{"formula": "amorphous InGaZnO4 surface with OH at an areal density of 6.9 nm⁻²", "case": "surface Zn atom (bonded to 4 O; 1.0 Å below the adsorbate-free surface's top heavy atom; one of 2 alike) beside intact adsorbed SiF4, adsorption density 0.86 nm⁻²", "xc": "r2SCAN ΔSCF on r2SCAN+rVV10 geometries", "remark": "its lab check passed, but had no case like this; one small patch, and a learned potential made the glass; the surface is metastable, as it has a lower form; a bond of the surface opens", "ΔBE(Zn 2p3/2) vs. the substrate peak [eV]": 0.48, "initial-state Zn 2p3/2 chemical shift referenced to the substrate signal [eV]": 0.01, "Zn 2p3/2 core-level shift from the substrate line (final-state part only) [eV]": 0.47}
{"formula": "a-SiO2 slab with 4.1 surface OH per nm²", "case": "reaction O-[C4H12NSi]* + MoCl5 → O-MoCl4* + [C4H12NSi]Cl at a full inhibitor layer of bis(dimethylamino)dimethylsilane (bound by SiMe2(NMe2)2 + H* → SiC4H12N* + C2H7N; 2.1 per nm²), 10 Pa gas pressure, 1.45 nm² cell", "xc": "transition-state theory on optB88-vdW//r2SCAN+rVV10", "remark": "not checked against measurements; one patch of a glass that a learned potential made; the slab has a lower form; with estimated vibrations", "log₁₀ of the net reaction rate per surface site (s⁻¹) at 250 °C, side reactions ignored": -15.9, "log₁₀ of the net reaction rate per surface site (s⁻¹) at 400 °C, side reactions ignored": -12.6, "log₁₀ of the net reaction rate per surface site (s⁻¹) at 550 °C, side reactions ignored": -10.5}